Computed values

According to r²SCAN+rVV10, the reaction Ru(PhEt)(Et-chd) → C16H21Ru* + H* (by C-H scission; Ru(PhEt)(Et-chd) = (1-ethyl-1,4-cyclohexadiene)(ethylbenzene)ruthenium) on Cu2O(100) surface bearing 5.6 bridging OH groups per nm², representing the native oxide of copper (simulation cell cross-section 1.43 nm²) (remark: not checked against measurements) has a reaction energy with the products still adsorbed, referenced to the separated reactants of 0.00 eV.
At the PBE0-D3(BJ)//ωB97X-D3(BJ) level, the reactant complex of the gas-phase reaction Ru(C2H5)Cp(CO) + C6H5OH → RuH(OC6H5)(C2H5)Cp(CO) (singlet; second reactant: a molecular model of a phenolic hydroxyl; surface modeled: an oxidised carbon mask, or a resist) (remark: not checked against measurements) shows an enthalpy minus the summed enthalpies of the isolated reactants, all at 298 K of -33.8 kJ mol⁻¹.
According to ωB97M-V//r²SCAN+rVV10, the reaction O-H* + Hf(OiPr)4 → O-Hf(OiPr)3* + iPrOH (Hf(OiPr)4 = tetraisopropoxohafnium) at a full inhibitor layer of bis(dimethylamino)dimethylsilane (bound by SiMe2(NMe2)2 + H* → SiC4H12N* + C2H7N; 2.1 per nm²), less one molecule per cell, on amorphous SiO2 with 4.1×10¹⁴ OH/cm² (simulation cell cross-section 1.45 nm²) (remark: not checked against measurements; one patch of a glass that a learned potential made; the reference layer relaxed to a lower form; the slab has a lower form) has a reaction energy with the products still adsorbed, referenced to the separated reactants of -2.05 eV.
At the HSE06 level, a Pd substitutional on Si (PdSi) in 4H-SiC in P6_3mc (at the h site of Si, total magnetic moment 1 μ_B for q = +1 and 2 μ_B for q = 0) (remark: from an extrapolated curve; such barriers missed their lab check, and real ones can be far lower) shows a classical barrier for hole capture at charge state 0 (configuration-coordinate diagram) of 0.45 eV.